First-principles data

- gas-phase reaction Al(hfac)Cl2 → Al(CF3)Cl2 + CF3C(O)CHCO, hfac: hexafluoroacetylacetonate: optB88-vdW//PBE0-D3(BJ) (remark: not checked against measurements) enthalpy change for the reaction at 298 K 328.4 kJ/mol